First-principles data

| crystal | space group | method | result |
|---|---|---|---|
| trigonal La2PdPt3Ga2 | P3m1 | r²SCAN | stiffness matrix element C11 180 GPa; stiffness matrix element C12 101 GPa; stiffness matrix element C13 72.7 GPa; stiffness matrix element C33 123 GPa; stiffness matrix element C44 29.6 GPa; stiffness matrix element C14 -0.2 GPa |
| Tb4Mg3Co2 | P2/m | r²SCAN | stiffness matrix element C46 -3.2 GPa |
| Y3WO7 | C2221 | r²SCAN+U | stiffness matrix element C44 97.6 GPa; stiffness matrix element C55 94.1 GPa; stiffness matrix element C66 26.2 GPa |
| orthorhombic ScZr4In | Cmmm | r²SCAN | stiffness matrix element C44 57.1 GPa; stiffness matrix element C55 67.3 GPa; stiffness matrix element C66 50.6 GPa |
| triclinic ZnTiSb2O6 | P1 | r²SCAN | stiffness matrix element C45 5.3 GPa; stiffness matrix element C46 -7.5 GPa; stiffness matrix element C56 -0.6 GPa |
| trigonal Ti4CAs2P | P-3m1 | r²SCAN | stiffness matrix element C11 255 GPa; stiffness matrix element C12 90.1 GPa; stiffness matrix element C13 112 GPa; stiffness matrix element C33 281 GPa; stiffness matrix element C44 147 GPa; stiffness matrix element C14 18.1 GPa |
| monoclinic HfPdZn11 | C2/m | r²SCAN | stiffness matrix element C46 1.3 GPa |
| monoclinic GaAlS3 | Cc | r²SCAN | stiffness matrix element C44 27.5 GPa; stiffness matrix element C55 26.8 GPa; stiffness matrix element C66 23.2 GPa; stiffness matrix element C15 -4.9 GPa; stiffness matrix element C25 -0.9 GPa; stiffness matrix element C35 -7.4 GPa |
| monoclinic Ag2HfTe3 | C2/m | r²SCAN+rVV10 | stiffness matrix element C11 86.2 GPa; stiffness matrix element C12 29.5 GPa; stiffness matrix element C13 19.5 GPa; stiffness matrix element C22 75.8 GPa; stiffness matrix element C23 31.1 GPa; stiffness matrix element C33 66.0 GPa |
| defect chalcopyrite CdGa2Te4 | I-4 | r²SCAN+rVV10 | stiffness matrix element C16 0.2 GPa |
| orthorhombic La6Mg5Sn | Cmmm | r²SCAN | stiffness matrix element C44 36.5 GPa; stiffness matrix element C55 36.5 GPa; stiffness matrix element C66 9.3 GPa |
| Bi4Te5Se | C2/m | r²SCAN+rVV10 | stiffness matrix element C11 58.8 GPa; stiffness matrix element C12 13.9 GPa; stiffness matrix element C13 15.0 GPa; stiffness matrix element C22 71.3 GPa; stiffness matrix element C23 26.8 GPa; stiffness matrix element C33 49.3 GPa |
| Mg6CuGa2 | P-62m | r²SCAN | stiffness matrix element C11 109 GPa; stiffness matrix element C12 31.4 GPa; stiffness matrix element C13 34.8 GPa; stiffness matrix element C33 71.9 GPa; stiffness matrix element C44 29.0 GPa |
| trigonal Y3Mg2Al | P-3m1 | r²SCAN | stiffness matrix element C11 114 GPa; stiffness matrix element C12 28.1 GPa; stiffness matrix element C13 13.9 GPa; stiffness matrix element C33 124 GPa; stiffness matrix element C44 29.4 GPa; stiffness matrix element C14 18.9 GPa |
| orthorhombic CaSn2S4 | Pnma | r²SCAN+rVV10 | stiffness matrix element C44 16.9 GPa; stiffness matrix element C55 19.4 GPa; stiffness matrix element C66 14.7 GPa |
| Sc3ZrRh4 | R-3m | r²SCAN | stiffness matrix element C11 210 GPa; stiffness matrix element C12 136 GPa; stiffness matrix element C13 117 GPa; stiffness matrix element C33 230 GPa; stiffness matrix element C44 25.0 GPa; stiffness matrix element C14 -21.5 GPa |
| Dy2Co(SO4)2(TeO3)2 | P-1 | r²SCAN+U | stiffness matrix element C44 40.5 GPa; stiffness matrix element C55 40.8 GPa; stiffness matrix element C66 25.7 GPa; stiffness matrix element C14 6.6 GPa; stiffness matrix element C15 -13.3 GPa; stiffness matrix element C16 18.5 GPa |
| rhombohedral Sr2Rh3Ir | R-3m | r²SCAN | stiffness matrix element C11 188 GPa; stiffness matrix element C12 86.7 GPa; stiffness matrix element C13 99.4 GPa; stiffness matrix element C33 204 GPa; stiffness matrix element C44 43.3 GPa; stiffness matrix element C14 5.1 GPa |
| La3CuAl | C2/m | r²SCAN | stiffness matrix element C46 5.7 GPa |
| orthorhombic LaAgO3 | Pbcm | r²SCAN | stiffness matrix element C44 53.9 GPa; stiffness matrix element C55 37.3 GPa; stiffness matrix element C66 50.3 GPa |
| triclinic Ga(SO4)F | P-1 | r²SCAN | stiffness matrix element C45 -15.3 GPa; stiffness matrix element C46 -11.3 GPa; stiffness matrix element C56 8.6 GPa |
| SrTiV2O8 | C2/m | r²SCAN | stiffness matrix element C11 80.6 GPa; stiffness matrix element C12 47.2 GPa; stiffness matrix element C13 29.8 GPa; stiffness matrix element C22 183 GPa; stiffness matrix element C23 57.1 GPa; stiffness matrix element C33 115 GPa |
| orthorhombic CrCo2Ni6 | Fmmm | r²SCAN | stiffness matrix element C44 148 GPa; stiffness matrix element C55 151 GPa; stiffness matrix element C66 158 GPa |
| tetragonal Ca2Ir4Ge3Sb | P-4m2 | r²SCAN | stiffness matrix element C11 181 GPa; stiffness matrix element C12 121 GPa; stiffness matrix element C13 120 GPa; stiffness matrix element C33 205 GPa; stiffness matrix element C44 44.7 GPa; stiffness matrix element C66 57.9 GPa |